DFT results

At the PBE level, Sc$_{2}$Se$_{2}$Te (R3m) (-1.5% equibiaxial strain in (0001)) shows a computed E$_{g}$ of 0.00 eV.

At the SCAN level, an isolated sheet of GeSSe (biaxial strain ε$_{∥}$ = +3%) (remark: without LO-TO splitting) shows a highest Γ-point phonon frequency of 356 cm⁻¹.